Calculated properties

At the r2SCAN with HSE06 band edges level, Rh on Ga's site in GaAl3P4 (P-43m) (an ordered alloy) shows a zero phonon line (hole capture at charge -1) of 1.30 eV, a relaxation energy (hole capture at charge -1) of 0.20 eV, a mean phonon energy (hole capture at charge -1) of 37 meV, a lower bound on the Huang Rhys factor (hole capture at charge -1) of 5.4, a classical barrier to nonradiative capture (hole capture at charge -1) of 1.54 eV and an emission width at 300 K (hole capture at charge -1) of 0.26 eV.
According to r2SCAN meta-GGA, rhenium at the gallium position in luzonite-type Ga0.75Al0.25As (an ordered alloy) has a distance from the Re atom to its nearest neighbour, As (charge -1) of 2.41 Å and a displacement of the Re atom from the lattice site (charge -1) of 0.11 Å.